Simulation summary

* CdHgS3Zn (#9): HSE06 bulk modulus K 64 GPa
* nickel (#225): r2SCAN bulk modulus K 218 GPa; vs experiment: bulk modulus = 177.3 GPa (soft)
* Ir2PdY4 (#166): PBEsol bulk modulus K 105 GPa
* Cu5Ni5PtW (#8): SevenNet-l3i5 (machine-learned potential) bulk modulus K 188 GPa
* Cu2Pt3W (#123): EAM (force field) (remark: doubtful: it relaxed to a cell whose proportions differ from the given one's by over 8%) bulk modulus K 192 GPa
* Ba2GeMg2Pb (#74): PET-OMAD-S (machine-learned potential) bulk modulus K 29 GPa
* LaYO2Te (I4mm): r2SCAN bulk modulus K 78 GPa
* Ti4CrN5 (R-3m): PBEsol bulk modulus K 296 GPa
* Cs2PtSSe (#44): SevenNet-0 (machine-learned potential) bulk modulus K 30 GPa
* Ag2Cl6PbSn (#146): MACE-MPA-0 (machine-learned potential) bulk modulus K 21 GPa
* Al2GeSe (I-42d): PBEsol bulk modulus K 60 GPa
* Co11Pb4Si (#221): PBEsol bulk modulus K 164 GPa
* Mo2NbTa8Ti (#2): PBEsol bulk modulus K 206 GPa
* Al3GaP3Sb (#38): GFN1-xTB (tight binding) bulk modulus K 70 GPa
* Cs3In2KO8Sc2 (#12): SevenNet-l3i5 (machine-learned potential) bulk modulus K 84 GPa
* AsGa8P3Sb4 (#12): MACE-MPA-0 (machine-learned potential) bulk modulus K 54 GPa
* Na2SSe (#186): LDA bulk modulus K 31 GPa
* Pd6NiAg2Sn3 (C2/m): SevenNet-l3i5 (machine-learned potential) bulk modulus K 136 GPa
* Ta8AgAu3 (P1): PET-OMat-S (machine-learned potential) bulk modulus K 166 GPa
* Ge2La2Ni3PtSi2 (#24): SevenNet-0 (machine-learned potential) bulk modulus K 119 GPa
* Fe2GaMnNi4 (#38): PBEsol bulk modulus K 174 GPa
* BaGa2LaPd2 (#164): PBEsol bulk modulus K 62 GPa
* Al4AsIn2N5 (#1): MACE-MPA-0 (machine-learned potential) bulk modulus K 142 GPa
* Cd4S2SeTe (#8): PET-OMAD-S+D3(BJ) (machine-learned potential) bulk modulus K 56 GPa
* V4AgTe8 (F-43m): PBEsol bulk modulus K 55 GPa
* Sn2PbSi3C4Ge2 (P1): PET-OMat-S (machine-learned potential) bulk modulus K 88 GPa
* Ag6NiRh2Au3 (Cmmm): PET-OMat-S (machine-learned potential) bulk modulus K 120 GPa
* CdSe2Te2Zn3 (#8): MACE-MPA-0 (machine-learned potential) bulk modulus K 46 GPa
* LaCuIn (P-62m): MACE-MPA-0 (machine-learned potential) bulk modulus K 55 GPa
* Mg2Zn3S3O2 (P1): PBEsol bulk modulus K 89 GPa
* CaO4Sb2 (#12): PBEsol bulk modulus K 47 GPa
* Be2CdSTe3Zn (#5): MACE-MPA-0 (machine-learned potential) bulk modulus K 54 GPa